First-principles data

Ru(EtCp)2 adsorbed on fluorinated anatase TiO2(101), with 5.2 terminal F and 5.2 bridging F per nm², coverage 0.86 per nm², intact by r2SCAN+rVV10 (remark: the gap nearly closes, so it's sensitive to the cell and method) -> shortest nonbonded distance from Ru of the adsorbed species to F of the substrate surface 3.50 Å, maximum change in Ru–C bond length upon adsorption 0.050 Å, largest change in C–C bond distance upon adsorption 0.011 Å